{"formula": "NbTiN₂", "sg": "#26", "xc": "DFT-r2SCAN", "electron-phonon interaction constant lambda": 0.574, "electron mean free path at 300 K [nm]": 2.651}
{"formula": "FeCu4S4", "sg": "I-42m", "case": "+3% uniaxial strain along [001], other dimensions held", "xc": "HISS", "calculated VBM–CBM gap [eV]": 0.0}